First-principles data

crystal; system; method; remark; result
freestanding (111)-oriented ZrO₂ thin film 5 cation layers thick, cut from the ferroelectric orthorhombic Pca2_1 phase; c as the polar axis, uptake of 4 H₂O per surface plus transfer of 1 H⁺ from the positive to the negative surface, cell area 46 Å²; one-shot HSE06 on r²SCAN+rVV10 orbitals and geometries; "not checked against measurements; some molecules are loosely bound and turn easily; sensitive to the arrangement of H; the k-mesh can miss a band edge"; "ionization energy at the positive polar face 7.07 eV; ionization energy of the negative polar surface 6.24 eV; electron affinity of the positive polar surface 1.37 eV; EA of the negatively polarized surface 0.54 eV; calculated band gap (counting any surface states) 5.70 eV"
substrate-free HfO₂ film 3 cation layers thick, cut parallel to the (110) plane of the tetragonal P42/nmc crystal; indices in the a, b, c = 3.6, 3.6, 5.2 Å setting, adsorbate-free; r²SCAN+rVV10; "not checked against measurements; the film left that phase as it relaxed, and what it became depends on the search; the k-mesh can miss a band edge"; "ionisation energy (mean of both faces) 7.59 eV; EA (average of both surfaces) 3.00 eV; calculated band gap (counting any surface states) 4.59 eV"